First-principles data

We ran PBE on the (100) surface of TiTaSi2 (Immm) (5.3 Å film) (remark: doubtful: it includes the strain energy of another functional's geometry) and found that its surface energy is 1.98 J/m2.
We ran r2SCAN on the (010) facet of NiAg2Cu2Al5 (Cm) (6.1 Å thick layer) (remark: doubtful: it includes the strain energy of another functional's geometry) and found that its surface energy is 1.37 J/m2.
When the (110) facet of zinc-blende gallium phosphide (7.7 Å thick layer) is calculated with PET-OMat-S (machine-learned potential), the surface energy is 0.74 J/m2. In experiments on the (110) surface of GaP (F-43m), the surface energy is 0.94 J/m² ((110) face, fracture energy, fracture experiments).
When the (001) surface of galena (PbS) (Fm-3m) (9.0 Å film) is calculated with PET-OMat-S (machine-learned potential), the surface energy is 0.24 J/m2.
When the (100) facet of Al5PAs4 (Imm2) (8.0 Å thick layer) is calculated with LDA (remark: doubtful: it includes the strain energy of another functional's geometry), the surface energy is 0.93 J/m2.
When the (100) surface of FeAlF5 (Immm) (5.4 Å film) is calculated with SevenNet-l3i5 (machine-learned potential), the surface energy is 0.68 J/m2.
When the (11-20) facet of hexagonal tungsten mononitride (P-6m2) (8.5 Å thick layer) is calculated with PBE (remark: doubtful: it includes the strain energy of another functional's geometry), the surface energy is 1.71 J/m2.
When the (11-20) facet of PdZnAl4 (R-3m) (6.2 Å thick layer) is calculated with r2SCAN (remark: doubtful: it includes the strain energy of another functional's geometry), the surface energy is 1.27 J/m2.
We ran PBEsol on the (010) facet of TiGeSi (P21/c) (4.9 Å thick layer) and found that its surface energy is 1.92 J/m2.
When the (111) surface of LiAu3 (Pm-3m) (6.9 Å film) is calculated with MS2 (remark: doubtful: it includes the strain energy of another functional's geometry), the surface energy is 1.02 J/m2.
When the (110) facet of Rb2ClI (P4/mmm) (14.6 Å thick layer) is calculated with PBEsol, the surface energy is 0.14 J/m2.
When the (11-20) facet of B2NP (R3m) (5.8 Å thick layer) is calculated with LDA (remark: doubtful: it includes the strain energy of another functional's geometry), the surface energy is 0.37 J/m2.
When the (100) facet of ZrTiO4 (zirconium titanate) (P21) (14.5 Å thick layer) is calculated with PBE (remark: doubtful: it includes the strain energy of another functional's geometry), the surface energy is 1.25 J/m2.
We ran PBE on the (100) surface of WMo (Cmmm) (9.4 Å film) (remark: doubtful: it includes the strain energy of another functional's geometry) and found that its surface energy is 3.63 J/m2.
We ran PBE+rVV10L on the (11-20) surface of WC-type MoN (P-6m2) (5.7 Å film) (remark: doubtful: it includes the strain energy of another functional's geometry) and found that its surface energy is 2.26 J/m2.
We ran MACE-MPA-0 (machine-learned potential) on the (010) surface of PtNiGeSi (Pmc21) (11.8 Å film) and found that its surface energy is 1.46 J/m2.